With DFT (r2SCAN), we obtain for a Ga atom (bonded to 4 O; 3.54 Å from the defect) at an O vacancy (charge +2; the missing O was bonded to 1 In, 2 Ga and 1 Zn; nearest metals In at 2.2 Å, Ga at 2.3 Å, Ga at 2.3 Å, Zn at 2.4 Å and Ga at 3.2 Å) in amorphous In-Ga-Zn oxide (In:Ga:Zn = 1:2:1) (remark: not checked against measurements; a learned potential made the glass; includes a lasting rearrangement of the glass; without the cell's charged background, about 0.2 eV higher per unit of positive charge; with the core hole its sign may differ) a Ga 1s BE shift (initial state only) vs. mean Ga BE of the defect-free film of -0.30 eV and a Ga 1s BE shift (initial state only, same atom, defective minus pristine) of -0.14 eV.